First-principles data

[r²SCAN] monoclinic Ba5Sr7 in C2/m: K_0 = 10 GPa